{"compound": "NiAl", "space_group": "Pm-3m", "system": "in uniaxial strain normal to (111), lateral lattice held", "method": "r2SCAN meta-GGA", "remark": "past the first instability in r2SCAN", "Ni-Al bond length (most elongated bond of this type) under a tensile strain of 15% [Å]": 2.849, "Ni-Al bond length (most elongated bond of this type) under a tensile strain of 18% [Å]": 2.923, "Ni-Al bond length (most elongated bond of this type) under a tensile strain of 21% [Å]": 2.997, "Ni-Al bond length (most elongated bond of this type) under a tensile strain of 24% [Å]": 3.072, "Ni-Al bond length (most elongated bond of this type) under a tensile strain of 27% [Å]": 3.146, "Ni-Al bond length (most elongated bond of this type) under a tensile strain of 30% [Å]": 3.220}